| formula | space group | case | method | remark | top optical phonon [cm-1] |
|---|---|---|---|---|---|
| In3GaAsPSb2 | Cm | -1% biaxial strain in the (001) plane | PBEsol | without LO-TO splitting | 335 |
| ZnBaO₂ | #152 | - | PET-MAD-S 1.6 (machine-learned potential) | without LO-TO splitting | 636 |
| VSrNO₂ | #46 | on the lattice of SrNbNO2 | PET-OMAD-S (machine-learned potential) | without LO-TO splitting | 896 |
| Mn2RhB2 | Cmmm | - | MACE-MPA-0 (machine-learned potential) | doubtful: it relaxed to a cell whose proportions differ from the given one's by over 8%; without LO-TO splitting | 868 |
| SnZnTi₂ | #123 | - | HSEsol | without LO-TO splitting | 307 |
| ordered CdS₀.₂₅Se₀.₇₅ | #160 | -1% biaxial strain in the (0001) plane | Stillinger-Weber (force field) | without LO-TO splitting | 363 |
| MnVCs₂F₆ | #225 | on the lattice of Rb2VMnF6 | PBEsol+U | without LO-TO splitting | 490 |
| Mg3BN3 | P63/mmc | at 8 GPa | PBEsol | without LO-TO splitting | 1863 |
| Zn₂RuSc | #139 | - | PBEsol | without LO-TO splitting | 282 |
| NbWTa₂C₂ | #6 | - | PBEsol | without LO-TO splitting | 696 |
| Pt4SiP | R-3m | - | PBEsol | without LO-TO splitting | 354 |
| Ag2Cu2TiTe4 | I-42m | -0.75% biaxial strain in the (001) plane | r2SCAN | without LO-TO splitting | 276 |
| Zn₃PbSe₄ | #215 | - | optB88-vdW | doubtful: the pseudopotential, basis or grid may have caused an error; without LO-TO splitting | 182 |
| MnVF6 | R-3 | - | PET-OMat-S (machine-learned potential) | without LO-TO splitting | 575 |
| Nb₄Hf | #12 | - | HSEsol | without LO-TO splitting | 185 |
| GaAcF₆ | #166 | - | PBEsol | without LO-TO splitting | 570 |
| Al₂Ga₅P₃Sb₄ | #160 | -1.5% biaxial strain in the (0001) plane | PBEsol | without LO-TO splitting | 436 |
| ordered MgS₀.₅Te₀.₅ | #156 | +2.25% biaxial strain in the (0001) plane, other dimensions held | HSE06 | without LO-TO splitting | 331 |
| CoNb₄ | #87 | on the lattice of Nb4Rh | PET-OMat-S (machine-learned potential) | without LO-TO splitting | 230 |
| Zn₅BeSSe₅ | #6 | at 1 GPa | PBEsol | without LO-TO splitting | 488 |
| La3O4Cl | P4/mmm | - | PBEsol | without LO-TO splitting | 522 |
| Hf3Ni2Cu | P4/mmm | - | HSE06 | without LO-TO splitting | 158 |
| ReAg8 | I4/mmm | - | r2SCAN | without LO-TO splitting | 151 |
| In₃BAs₃Sb | #6 | - | PBEsol | without LO-TO splitting | 507 |